Calculated properties

SevenNet-l3i5 (machine-learned potential) gives TiAgF6 in P-1, No. 2 a softest optical mode frequency at q = 0 (negative if unstable) of 51.87 cm-1.
r2SCAN predicts that SrPtGa2Si in I4mm, No. 107 has a cell volume per atom of 20 A^3/atom.
HSE06 gives Rb2LiOCl in P4/mmm, No. 123 a calculated minimum direct energy gap of 3.611 eV.
r2SCAN gives silver cyanide in P6mm, No. 183 a CBM effective mass of 0.45 m0.
vdW-DF predicts that ordered BaMg0.5Cd0.5ZnAu2 in C222, No. 21 has a cell volume per atom of 27 A^3/atom.
PBEsol gives CaScSe2 in R-3m, No. 166 a near-Fermi-level density of states (DOS, window half-width ≈ 0.2 eV) of 0.459 states/eV per atom, an average v_F of 4.888 10⁵ m/s, a G_VRH of 44.60 GPa, an E_VRH of 110.2 GPa, a second-order elastic constant C11 of 125.1 GPa and a second-order elastic constant C12 of 33.73 GPa.
HSE06 gives ZrAgAl2 in P4/mmm, No. 123 a near-Fermi-level density of states (DOS, window half-width ≈ 0.2 eV) of 0.302 states/eV per atom, an average v_F of 7.201 10⁵ m/s, a G_VRH of 63.73 GPa, an E_VRH of 160.2 GPa, a second-order elastic constant C11 of 177.5 GPa and a second-order elastic constant C12 of 79.96 GPa.
SG4 predicts that Fr2WOCl5 in I4mm, No. 107 (+2% biaxial strain in the (001) plane) has a cell volume per atom of 32 A^3/atom.
WC predicts that YCuPdIn in F-43m, No. 216 has a calculated energy band gap of 0.0 eV.
DD-r²SCANH predicts that ScLiO2 in P63/mmc has a calculated energy band gap of 6.6 eV.
PBEsol gives CrCo2Ni2 in C2/m (remark: doubtful) a near-Fermi-level density of states (DOS, window half-width ≈ 0.4 eV) of 1.267 states/eV per atom, a spin polarisation of the electronic states near the Fermi level of -29.74 %, a G_VRH of 127.8 GPa, an E_VRH of 325.4 GPa, a frequency of the highest optical mode at Γ in the computed cell of 284.1 cm-1 and a largest atomic spin magnetic moment of 1.201 Bohr magnetons.
MACE-MPA-0 (machine-learned potential) predicts that MgNbGa2 in P4/mmm, No. 123 has a G_VRH of 48.75 GPa, an E_VRH of 125.5 GPa, a second-order elastic constant C11 of 131.7 GPa, a second-order elastic constant C12 of 64.10 GPa, a second-order elastic constant C13 of 85.75 GPa and a second-order elastic constant C33 of 171.6 GPa.